Computed values

RPBE//rev-vdW-DF2 run on Al(CH3)F(ads) → Al(CH3)(ads) + F(ads) on the Rh(100) surface finished: transition-state energy relative to the adsorbed reactant = 0.79 eV
RPBE//rev-vdW-DF2 run on CH3CH2I(ads) → C2H5(ads) + I(ads) on MeCp-covered Ir(111) (1.9 MeCp/nm²), 1.61 nm² surface supercell (remark: further bonds break past the saddle; the reactant is unbound in this method, so this means little) finished: transition-state energy relative to the adsorbed reactant = 0.61 eV
r2SCAN+rVV10//rev-vdW-DF2 run on elementary step N2O* → NO* + N* on CH2CHCHCH2-covered Ru(0001) with 2.0 preadsorbed CH2CHCHCH2 per nm², 1.02 nm² surface supercell (remark: the same calculation in rev-vdW-DF2 missed its lab check on clean surfaces' barriers) finished: transition-state energy relative to the adsorbed reactant = 0.15 eV, E_a,rev (from separately adsorbed products) = 2.25 eV, transition-state energy referenced to the vapour-phase reactant = -1.52 eV